{"formula": "Hf4Zr3N7", "sg": "C2/m", "case": "neutral O interstitial, 42-atom cell", "xc": "DFT (r2SCAN)", "density of states within about 0.4 eV of the Fermi level [states/eV per atom]": 0.283}
{"formula": "WSTe", "case": "sheet", "xc": "r2SCAN-L", "ionization potential [eV]": 5.02}
{"formula": "SrLi2AsH", "sg": "Cmcm", "xc": "hybrid DFT (HSE06)", "calculated band gap [eV]": 1.86}
{"formula": "(11-20) GaAuCr4C2 surface", "sg": "P-6m2", "case": "d_slab = 7.1 Å", "xc": "DFT (PBEsol)", "density of states within about 0.2 eV of the Fermi level [states/eV per atom]": 0.853, "spin polarisation near the Fermi level [%]": 13.23, "largest spin moment on one atom [μB]": 2.071}